DFT results

Crystal, Case, Theory, Shortest bond from adsorbate F to surface Ir [Å]
F* on Ir(211) with 12.8 pre-adsorbed F* per nm², in-plane cell area 1.09 nm², rev-vdW-DF2, 1.91